{"formula": "α-cristobalite SiO2(101) slab terminated with NH2 at 4.9 groups/nm²", "case": "Mo(CO)6 adsorbed, 1.63 nm² supercell", "xc": "r2SCAN+rVV10", "remark": "not checked against measurements; the slab has a lower form; the surface is metastable, as it has a lower form", "E_ads of the molecule (negative = bound) [eV]": -0.52}
{"formula": "TiN(111), with a full layer of O in the places of the next N, and H on one O in three, carrying the product of O-H* + MoF6 → O-MoF5* + HF", "case": "reaction MoF5* + H2 → MoHF4* + HF, 0.93 nm² cell", "xc": "r2SCAN+rVV10", "Bader net atomic charge of the reacting Mo at the saddle point [e]": 2.65, "Bader net atomic charge of the reacting F at the saddle point [e]": -0.64}
{"formula": "a-Ta2O5 (4.7 OH/nm²)", "case": "reaction O-H* + Ru(cymene)(chd) → O-Ru(cymene)(chd·H)* (Ru(cymene)(chd) = (1,3-cyclohexadiene)(p-cymene)ruthenium), 1.27 nm² supercell", "xc": "rev-vdW-DF2//r2SCAN+rVV10", "remark": "r2SCAN+rVV10 missed its lab check on barriers; a lower path may exist; one patch of a glass that a learned potential made; the slab has a lower form", "Ea from the adsorbed state [eV]": 0.91, "energy of the transition state with respect to the separated reactants [eV]": -0.29}
{"formula": "amorphous MoO3 with an OH density of 4.1 nm⁻², as a model of native Mo oxide", "case": "reaction C4H12NOSi* + H2O → C4H13NOSi + OH* at a full inhibitor layer of bis(dimethylamino)dimethylsilane (bound by SiMe2(NMe2)2 + H* → SiC4H12N* + C2H7N; 2.0 per nm²), A = 1.46 nm², P = 10 Pa", "xc": "transition-state theory on HSE06-D3(BJ)//r2SCAN+rVV10", "remark": "r2SCAN+rVV10 missed its lab check on layers' densities and losses; from a constrained structure, not a true saddle; one patch of a glass that a learned potential made; with estimated vibrations", "common logarithm of the net per-site reaction rate in s⁻¹ at 150 °C, competition from other reactions ignored": -10.0, "common logarithm of the net per-site reaction rate in s⁻¹ at 250 °C, competition from other reactions ignored": -7.5, "common logarithm of the net per-site reaction rate in s⁻¹ at 350 °C, competition from other reactions ignored": -5.8, "common logarithm of the net per-site reaction rate in s⁻¹ at 450 °C, competition from other reactions ignored": -4.5}
{"formula": "bare Cu(111)", "case": "AlCl3 adsorbed on a full inhibitor layer of aniline (bound by aniline → C6H6N* + ½ H2; 5.4 per nm²), 1.48 nm² cell", "xc": "r2SCAN+rVV10", "minimum Al(molecule)–C(inhibitor) distance [Å]": 2.18, "z-position of the precursor Al relative to the top heavy atom of the undisturbed layer [Å]": 2.1, "net Bader charge of the adsorbed molecule [e]": -0.05}
{"formula": "(0001) surface of wurtzite CoO bearing 5.7 bridging OH groups per square nanometre, representing cobalt native oxide", "case": "reaction MoCl5 → MoCl4* + Cl* at a full inhibitor layer of 3-hexyne (bound by hexyne + H* → C6H11*; 2.8 per nm²), less one molecule per cell,, A = 1.40 nm², P = 10 Pa", "xc": "transition-state theory on rev-vdW-DF2//r2SCAN+rVV10", "remark": "not checked against measurements; a surface atom is drawn up, over an unknown barrier; the product can fall back, so it assumes a further step that takes 1 s; this method nearly closes the oxide's gap; with estimated vibrations", "common logarithm of the net per-site reaction rate in s⁻¹ at 250 °C, competition from other reactions ignored": 3.8, "common logarithm of the net per-site reaction rate in s⁻¹ at 400 °C, competition from other reactions ignored": 3.2, "common logarithm of the net per-site reaction rate in s⁻¹ at 550 °C, competition from other reactions ignored": 2.7}
{"formula": "bare TiSi2 (C54) (001)", "case": "reaction [C2H6N]* + Ru(tmm)(CO)3 → [C2H6N]Ru(tmm)(CO)2* + CO (Ru(tmm)(CO)3 = tricarbonyl(trimethylenemethane)ruthenium) at a full inhibitor layer of bis(dimethylamino)dimethylsilane (bound by SiMe2(NMe2)2 → SiC4H12N* + C2H6N*; 1.3 per nm²), A = 1.57 nm², P = 10 Pa", "xc": "transition-state theory on rev-vdW-DF2//r2SCAN+rVV10", "remark": "not checked against measurements; a higher saddle may lie on the way; from a constrained structure, not a true saddle; the constraint may raise the top; the slab has a lower form; the true top may be higher; with estimated vibrations", "common logarithm of the net per-site reaction rate in s⁻¹ at 150 °C, competition from other reactions ignored": -34.2}
{"formula": "hydroxylated monoclinic HfO2(-111), with 2.3 terminal OH and 2.3 bridging OH per nm²", "case": "reaction O-H* + RuO4 → O-RuO3(OH)*, 1.31 nm² cell", "xc": "HSE06-D3(BJ)//r2SCAN+rVV10", "remark": "r2SCAN+rVV10 missed its lab check on barriers; a lower path may exist; the reference surface relaxed to a lower form; the surface rearranged as it relaxed", "energy of the transition state with respect to the separated reactants [eV]": 0.02}
{"formula": "Si(100)-(2×1) with one Si–OH and one Si–H per dimer and all Si–OH sites along the same edge of the row", "case": "reaction Si-H* + RuCp2 → Si-Ru(C5H5)* + CpH (with further changes of bonds; RuCp2 = bis(cyclopentadienyl)ruthenium), 1.18 nm² supercell", "xc": "HSE06-D3(BJ)//r2SCAN+rVV10 with a ωB97M-V cluster correction", "remark": "not checked against measurements; other bonds change too", "ΔE, separated reactants → separated products [eV]": 1.01}
{"formula": "W(110) surface covered by half a monolayer of oxygen on triply coordinated sites in a (2×1) pattern", "case": "reaction Ru(tmm)(CO)3 → Ru(tmm)(CO)2* + CO* (Ru(tmm)(CO)3 = tricarbonyl(trimethylenemethane)ruthenium), 1.13 nm² supercell", "xc": "RPBE//r2SCAN+rVV10", "remark": "r2SCAN+rVV10 missed its lab check on barriers; a bond of the adsorbed molecule is much longer than in the gas; a lower path may exist; a lower, reacted state exists; the saddle may be that of another motion", "Ea from the adsorbed state [eV]": 0.18}
{"formula": "amorphous RuO2 film on Ru(0001) bearing 3.8 OH/nm² (model of the native oxide on Ru)", "case": "reaction O-H* + RuCp2 → O-Ru(C5H5)* + CpH (RuCp2 = bis(cyclopentadienyl)ruthenium), 1.57 nm² supercell", "xc": "RPBE//r2SCAN+rVV10", "remark": "r2SCAN+rVV10 missed its lab check on barriers; its electronic state is in doubt; one patch of a glass that a learned potential made", "Ea from the adsorbed state [eV]": 1.93, "energy of the transition state with respect to the separated reactants [eV]": 2.34}
{"formula": "clean Mo(110)", "case": "tricarbonyl(trimethylenemethane)ruthenium adsorbed on a full inhibitor layer of acetylacetone (enol) (bound by Hacac → C5H7O2* + ½ H2; 3.3 per nm²), less one molecule per cell,, 1.54 nm² supercell", "xc": "transition-state theory on optB88-vdW//r2SCAN+rVV10", "remark": "not checked against measurements; it binds more strongly between the inhibitors; rates may be too high at low temperature; with estimated vibrations", "log10(k_des/s⁻¹) for molecular desorption at 150 °C": 10.0, "log10(k_des/s⁻¹) for molecular desorption at 250 °C": 11.9}
{"formula": "clean Ru(0001)", "case": "reaction Cu(dmap)2 → C10H23CuN2O2* + H* (by C-H scission; Cu(dmap)2 = bis(1-dimethylamino-2-propoxo)copper), 1.57 nm² supercell", "xc": "RPBE//r2SCAN+rVV10", "remark": "r2SCAN+rVV10 missed its lab check on barriers; other bonds change too; the adsorbed molecule has a nearly broken bond", "Ea from the adsorbed state [eV]": 0.92}
{"formula": "amorphous Si3N4 with 4.3 NH2 and 4.3 NH per nm²", "case": "reaction N-[C6H12BO2]* + Hf(NMe2)4 → N-Hf(NMe2)3* + [C6H12BO2]NMe2 (Hf(NMe2)4 = tetrakis(dimethylamido)hafnium) at a full inhibitor layer of pinacolborane (bound by HBpin + H* → BC6H12O2* + H2; 1.7 per nm²), less one molecule per cell,, 1.16 nm² cell, gas at 10 Pa", "xc": "transition-state theory on r2SCAN+rVV10", "remark": "not checked against measurements; crowded by its periodic images; its edge-sharing tetrahedra may be unusually reactive; one patch of a glass that a learned potential made; the slab has a lower form; with estimated vibrations", "lg(A/s⁻¹) for the forward reaction of the adsorbed reactant, T = 250 °C": 13.1, "log10 k_fwd (k_fwd in s⁻¹, adsorbed reactant) at 250 °C": -10.3}
{"formula": "hydroxylated m-ZrO2(-111) with 4.5 bridging OH/nm²", "case": "reaction Zr(NMe2)4 → Zr(NMe2)3* + NMe2* (Zr(NMe2)4 = tetrakis(dimethylamido)zirconium) at a full inhibitor layer of acetylacetone (enol) (bound by Hacac + OH* → C5H7O2* + H2O; 3.0 per nm²), A = 1.33 nm², P = 10 Pa", "xc": "transition-state theory on HSE06-D3(BJ)//r2SCAN+rVV10", "remark": "not checked against measurements; from a constrained structure, not a true saddle; the final products' energy is unknown; with estimated vibrations", "common logarithm of the net per-site reaction rate in s⁻¹ at 150 °C, competition from other reactions ignored": -47.0, "common logarithm of the net per-site reaction rate in s⁻¹ at 250 °C, competition from other reactions ignored": -39.6, "common logarithm of the net per-site reaction rate in s⁻¹ at 350 °C, competition from other reactions ignored": -34.5}
{"formula": "clean Rh(111)", "case": "reaction Hf(NMe2)4 → Hf(NMe2)3* + NMe2* (Hf(NMe2)4 = tetrakis(dimethylamido)hafnium) at a full inhibitor layer of butanethiol (bound by BuSH → C4H9S* + ½ H2; 7.0 per nm²), less one molecule per cell,, A = 0.99 nm², P = 10 Pa", "xc": "transition-state theory on optB88-vdW//r2SCAN+rVV10", "remark": "not checked against measurements; a surface atom is drawn up, over an unknown barrier; from a constrained structure, not a true saddle; its electronic state is in doubt; r2SCAN+rVV10's magnetism here may be an artefact; the final products' energy is unknown; the reference layer relaxed to a lower form; with estimated vibrations", "common logarithm of the net per-site reaction rate in s⁻¹ at 150 °C, competition from other reactions ignored": -68.8, "common logarithm of the net per-site reaction rate in s⁻¹ at 250 °C, competition from other reactions ignored": -56.9, "common logarithm of the net per-site reaction rate in s⁻¹ at 350 °C, competition from other reactions ignored": -48.9}
{"formula": "a-InGaZnO4 (6.9 OH/nm²)", "case": "reaction [C6H5N]H* + Ru(EtCp)2 → [C6H5N]Ru(EtCp)* + EtCpH (Ru(EtCp)2 = bis(ethylcyclopentadienyl)ruthenium) at a full inhibitor layer of aniline (bound by aniline + OH* → C6H6N* + H2O; 4.3 per nm²), less one molecule per cell,, A = 1.16 nm², P = 10 Pa", "xc": "transition-state theory on optB88-vdW//r2SCAN+rVV10", "remark": "not checked against measurements; a higher saddle may lie on the way; crowded by its periodic images; one patch of a glass that a learned potential made; the slab has a lower form; with estimated vibrations", "common logarithm of the net per-site reaction rate in s⁻¹ at 150 °C, competition from other reactions ignored": -36.1, "common logarithm of the net per-site reaction rate in s⁻¹ at 250 °C, competition from other reactions ignored": -29.5, "common logarithm of the net per-site reaction rate in s⁻¹ at 350 °C, competition from other reactions ignored": -25.0}